Computed values

| compound | space group | system | method | remark | result |
|---|---|---|---|---|---|
| F adatom overlayer on Si-terminated TiSi2(111) (C54 phase) | - | 1.36 nm² of surface per periodic cell | rev-vdW-DF2 | the surface itself rearranges; at best metastable in rev-vdW-DF2; may be far too high, as forms that rebuild the surface were set aside | work function Φ at 19.8 nm⁻² 6.40 eV; Bader net charge per adsorbed species (mean) at 19.8/nm² -0.84 e |
| alpha-quartz SiO2 | P3221 | C on Si's site next to Ge on Si's site, charge +1, C1 symmetry | RPBE at r2SCAN's lattice | - | interatomic distance d_C–O from the defect C, averaged over 3 adjacent O atoms 1.295 Å |
| wolfram | Im-3m | osmium at a substitutional site (OsW) | LAK + defect scattering theory | - | dρ_0/dc (c → 0) 3.79 μΩ cm per at.% |
| the gas-phase dissociative electron attachment e⁻ + TiH2F → TiH2⁻ + F | - | - | CCSD(T)//ωB97X-D3(BJ) | not checked against measurements; a ground state's spin is unsure | E_th (thermochemical, 0 K) 5.90 eV |
| dissociation of SiH2(SH) into SiH(SH) and H in the gas phase | - | - | ωB97M-V//ωB97X-D3(BJ) | not checked against measurements | bond cleavage energy at 0 K 2.16 eV |
| Cu_2 cluster on Si(110):H with each top-layer Si atom bonded to one H | - | lowest-energy structure found, unreacted with the surface | GGA-PBEsol | the same calculation in r2SCAN+rVV10 missed its lab check; rests on an intact structure that is metastable against reacting with the surface | energy gain per atom on clustering of isolated adatoms (positive if clustering is favorable) 0.07 eV; binding energy of one atom to the rest of the adsorbed cluster, relative to an isolated adatom (positive if bound) 0.14 eV; formation energy per atom with respect to bulk metal 1.87 eV; per-atom atomization energy of the supported cluster, to free atoms and the bare surface 2.21 eV |
| gaseous SnCl4(thf)⁺ | - | doublet, in loosely held pieces, cation of: tetrachloro(tetrahydrofuran)tin | ωB97X-D3(BJ) | - | Hirshfeld partial charge on tin 0.57 e; lowest net atomic charge on Cl from Hirshfeld population analysis -0.13 e; highest Hirshfeld charge on any Cl atom -0.07 e; unpaired spin population on tin from Hirshfeld analysis 0.00; minimum Cl atomic spin population (Hirshfeld) 0.00; highest Hirshfeld spin population among the chlorine atoms 0.01 |
| bare Cu(111) slab | - | surface Cu atom (bonded to 9 Cu, and to C of the adsorbate; 0.2 Å above the adsorbate-free surface's top heavy atom; one of 2 alike) beside the adsorbed product of the step Mo(CO)6 → Mo(CO)5* + CO*, surface coverage 1.14 nm⁻² | r2SCAN ΔSCF on r2SCAN+rVV10 geometries | its lab check passed, but had no case like this; the product may have lower forms | Cu 2p3/2 core-level binding energy (CLBE, Fermi-level reference, aligned to one measured peak) 932.65 eV; ΔE_B(Cu 2p3/2) relative to the substrate line -0.15 eV; initial-state Cu 2p3/2 chemical shift referenced to the substrate signal -0.22 eV; relaxation contribution to the Cu 2p3/2 chemical shift with respect to the substrate peak 0.07 eV |
| fluorinated m-HfO2(-111) with 18.3 F/nm² | - | ligand transfer F* + Si(CH3)4 → CH3* + SiF(CH3)3, which hands CH3 to a top Hf atom (originally bonded to 5 F and 3 O), simulation cell with a 1.31 nm² cross-section parallel to the surface | transition-state theory on HSE06-D3(BJ)//r2SCAN+rVV10 | r2SCAN+rVV10 missed its lab check on barriers; a higher saddle may lie on the way; other bonds change too; the products lie above the transition state; the starting site has a lower form; the surface is metastable, as it has a lower form | log10 of the reaction rate per free site (s⁻¹) from the gas at 1 Torr and 150 °C -13.5; log10 of the reaction rate per free site (s⁻¹) from the gas at 1 Torr and 250 °C -10.8; log10 of the reaction rate per free site (s⁻¹) from the gas at 1 Torr and 350 °C -9.0; log10 k_ads→TS (s⁻¹) at 150 °C, adsorbed state as reactant -7.8; log10 k_ads→TS (s⁻¹) at 250 °C, adsorbed state as reactant -4.2; log10 k_ads→TS (s⁻¹) at 350 °C, adsorbed state as reactant -1.8 |
| a-InGaZnO (In:Ga:Zn = 2:1:1) | - | Zn atom (neighbours O at 1.94, 1.98 and 1.98 Å; H at 1.61 Å; nearest metal Zn at 2.82 Å; 1.61 Å from the defect) at interstitial H (charge -1; as H on metal; nearest metals Zn at 1.6 Å, Zn at 1.7 Å, In at 2.6 Å, Ga at 2.9 Å and Zn at 3.2 Å) | r²SCAN | such values missed their lab check; a learned potential made the glass; usually not the lowest form at this charge; includes a lasting rearrangement of the glass | nuclear quadrupole coupling constant C_Q of ⁶⁷Zn 8.9 MHz; quadrupolar asymmetry parameter η_Q 0.79 |
| amorphous Ga2O3 | - | O atom (bonded to 3 Ga; 2.68 Å from the defect) at an O vacancy (charge +2; the missing O was bonded to 3 Ga; nearest metals Ga at 2.2 Å, Ga at 2.3 Å, Ga at 2.7 Å, Ga at 3.3 Å and Ga at 3.8 Å) | HSE06 on r2SCAN geometries | such values missed their lab check; a learned potential made the glass | ¹⁷O NMR quadrupolar coupling parameter C_Q 5.68 MHz |
| amorphous Al2O3 with 7.2 OH per nm² | - | reaction [C2H3O2]* + Ru(tmm)(CO)3 → [C2H3O2]Ru(tmm)(CO)2* + CO (Ru(tmm)(CO)3 = tricarbonyl(trimethylenemethane)ruthenium) at a full inhibitor layer of acetic acid (bound by AcOH + OH* → C2H3O2* + H2O; 5.4 per nm²), less one molecule per cell,, 1.11 nm² cell, gas at 10 Pa | transition-state theory on r2SCAN+rVV10 | not checked against measurements; an unconfirmed saddle; one patch of a glass that a learned potential made; the reference layer relaxed to a lower form; the slab has a lower form; with estimated vibrations | log10 of the net rate per site in s⁻¹ at 150 °C, for this reaction in the absence of competing ones -17.9; log10 of the net rate per site in s⁻¹ at 250 °C, for this reaction in the absence of competing ones -14.8; log10 of the net rate per site in s⁻¹ at 350 °C, for this reaction in the absence of competing ones -12.7 |
| gaseous SiMe(NCO) | - | name: (isocyanato)(methyl)silicon | ωB97M-V//ωB97X-D3(BJ) | - | multiplicity of the most stable spin state 1 |
| the reactant complex of the gas-phase insertion TiF4 + SiF2 → Ti(SiF3)F3 | - | singlet | ωB97X-D3(BJ) | - | length of the Ti–F bond that is cleaved in the reaction 1.92 Å; Ti–F Mayer BO (bond cleaved in the reaction) 0.50; Ti-Si bond distance (bond that forms during the reaction) 3.09 Å; Mayer bond order for the titanium–silicon bond established in the course of the reaction 0.03; Si-F bond distance (bond that forms during the reaction) 1.96 Å; Mayer bond order for the silicon–fluorine bond established in the course of the reaction 0.43 |
| InGaZnO4 (R3m) with Sb on 6.25% of the Zn sites (7.7×10²⁰ cm⁻³) | - | crystal with Ga and Zn in separate layers, periodic array of neutral dopants, at the undoped r2SCAN lattice, site symmetry m, no spin-orbit coupling | TASK on r2SCAN geometries | not checked against measurements; the Fermi level is uncertain | Fermi level position above the CBM 0.734 eV |
| rhodium monosilicide | P2_13 | slip along [110] on the (001) plane, cut between adjacent atomic planes with a spacing of 1.43 Å | r²SCAN | - | slip vector magnitude 6.623 Å |
| the gas-phase dissociation MoO2MeCl⁻ → Mo(O)MeCl + O⁻ | - | - | ωB97M-V//ωB97X-D3(BJ) | not checked against measurements; unsure, as CCSD(T) disagrees | 0 K dissociation energy 6.97 eV |
| the gas-phase dissociative electron attachment e⁻ + BCl(NMe3) → BCl⁻ + NMe3 | - | - | PBE0-D3(BJ)//ωB97X-D3(BJ) | not checked against measurements | E_th (thermochemical, 0 K) 0.51 eV |
| alpha-Si3N4 | P31c | interstitial Ta | r2SCAN with HSE06 band edges | a lower state may be missing; such peaks were too low in GaN | emission maximum assuming radiative electron capture by a center of charge +2 2.82 eV |
| gaseous GaCl2(NC4H8)⁺ | - | doublet, cation of: dichloro(pyrrolidino)gallium | ωB97X-D3(BJ) | - | central atom–ligand distance d(Ga–Cl) 2.075 Å; R_Ga–N 1.946 Å; Cl-Ga-Cl bond angle 135 °; angle between the Ga–Cl and Ga–N bonds 112 ° |
| aqueous cleavage of the Si-O bond of Si(OH)2(O⁻)-OSiH3 (a cluster model of SiO2 in an alkali) by H3PO4 | - | with 3 extra explicit water molecules and 1 M etchant, via an associative route | LC-ωPBE-D3(BJ)/SMD//B3LYP-D4 | this method missed its lab check | G(reactant complex) − G(separated reactants) at 25 °C -63.4 kJ mol⁻¹; first transition-state free energy referenced to the reactants at infinite separation (silicon–oxygen bond formation, 25 °C) -24.9 kJ mol⁻¹; G_rel of the intermediate (adduct, 25 °C, separated reactants as reference) -26.5 kJ mol⁻¹; G_rel of transition state 2 (H transfer and Si–O bond rupture, 25 °C, zero at the isolated reactants) -0.2 kJ mol⁻¹; relative Gibbs energy of the post-reaction complex (25 °C, separated reactants as zero) -47.1 kJ mol⁻¹ |
| cyclo[C(CHC)CHCHCHCH](ads) → CHCHC(CHC)CHCH(ads) on Co(0001) | - | - | rev-vdW-DF2 | this method missed its lab check | forward barrier E_a,fwd, referenced to the adsorbed reactant 0.84 eV |
| anatase TiO2:Si (1 Si_Ti per 16 f.u.) | - | stress-free, space group P-4m2, the ideal anatase cell's axes a ≤ b, single domain at 0 K and fixed strain | r2SCAN+rVV10 with PBEsol's Born charges and ε∞ | this method missed its lab check | orientationally averaged static dielectric constant 41.9; static dielectric tensor component ε_aa 50.0; static permittivity ε_b 50.0; c-axis static dielectric constant 25.6 |
| dipolar dissociation (DD) channel e⁻ + WClBr2 → Br⁻ + [WClBr]⁺ + e⁻ (gas phase) | - | - | ωB97M-V//ωB97X-D3(BJ) | not checked against measurements | E_th (thermochemical, 0 K) 8.49 eV |
| FE-phase HfO2 (Pca21) with [Al] = 6.25% of cation sites, compensating [V_O] = 1.56% of O sites and the dopants filling consecutive cation c-planes one by one | - | polarization flipped uniformly in a stress-free Hf30Al2O63 cell, polar layers and nonpolar spacers trading roles | GGA-PBEsol | the same calculation in r2SCAN+rVV10 missed its lab check; another path to the same state is lower; real films switch at far lower fields | intrinsic coercive field from max. dE/dP along the path, forward switching 13.7 MV/cm; intrinsic coercive field from the maximum slope of the switching path, backward 10.3 MV/cm |
| zinc-blende GaAs | F-43m | Ca on Ga's site, charge -1 | HSE06 | from a small supercell, whose images affect the defect strongly | separation between the calcium atom and each of its 4 nearest arsenic atoms 2.72 Å; Ca–As bond-stretching stiffness for each of the 4 As atoms closest to Ca 6.2 eV/Å² |
| atomic P adsorbate on the Al-terminated Al3Ta (110) facet | - | 1.4 P/nm², most stable site | rev-vdW-DF2 | - | height of the phosphorus atom over the uppermost atoms of the pristine surface 1.37 Å; closest phosphorus–aluminum contact distance 2.29 Å; closest phosphorus–tantalum contact distance 2.75 Å; P Bader charge -1.56 e |
| H-covered Ir(111) at a coverage of 15.7 H atoms/nm², starting from the clean surface | - | reaction H(g) → H(surface), simulation cell with a 0.76 nm² cross-section parallel to the surface | RPBE//r2SCAN+rVV10 | r2SCAN+rVV10 missed its lab check | cumulative average reaction energy up to this coverage, starting from zero -2.49 eV |
| zirconium disilicide | Cmcm | fluorine-for-zirconium substitution (FZr) | RPBE + defect scattering theory | not checked against measurements; may not be converged with the cell's size; a host atom left its site as it relaxed | direction-averaged residual resistivity per atomic percent in the dilute limit 50.0 μΩ cm per at.% |
| gaseous GeHCl2⁻ | - | singlet, anion of: dichlorogermyl radical | ωB97X-D3(BJ) | - | harm. freq. (mode 1/6, ascending) 125 cm^-1; harm. freq. (mode 2/6, ascending) 294 cm^-1; harm. freq. (mode 3/6, ascending) 320 cm^-1; harm. freq. (mode 4/6, ascending) 683 cm^-1; harm. freq. (mode 5/6, ascending) 691 cm^-1; harm. freq. (mode 6/6, ascending) 1840 cm^-1 |
| hydrolytic cleavage of the germanium–silicon bond of the SiGe model compound Ge(SiH3)2F-SiH3 by H2O in an aqueous medium | - | pure water, 3 explicit water molecules added, via the associative pathway | r2SCAN-D4/SMD//B3LYP-D4 | this method missed its lab check; the change with temperature is unreliable; ωB97M-V's barriers for Ge and SiGe are far above those from measured etch rates | log10 of the per-bond transition state theory rate in s⁻¹ at 80 °C in pure H2O -11.3; log10 of the per-bond transition state theory rate in s⁻¹ at 160 °C in pure H2O -8.3 |
| isolated neutral Ar–Bi diatomic system | - | pair energy minus the sum of the isolated-atom energies, lowest state found | scalar-relativistic PBE0 | not checked against measurements; lacks spin-orbit coupling, which matters here | interatomic potential at 1 Å 193.0 eV; interatomic potential at 1.1 Å 131.7 eV; interatomic potential at 1.2 Å 91.08 eV; interatomic potential at 1.3 Å 63.30 eV; interatomic potential at 1.4 Å 44.07 eV; interatomic potential at 1.5 Å 30.72 eV |